Calculated properties

We ran r²SCAN+rVV10 on monoclinic Cs2 S2 Si1 Te1 (C2/m) and found that its distance to the next valence band is 0.03 eV.
When monoclinic In1 La6 Se5 (C2/m) is calculated with r²SCAN+rVV10, the unscreened plasma energy of free electrons is 3.24 eV, the least unscreened plasma energy over polarisations is 3.06 eV, the lowest plasmon is 11.35 eV, the sunlight absorbed by an opaque piece is 57 %, the daylight through a 10 nm film is 54 % and the width of hyperbolic range is 0.00 eV.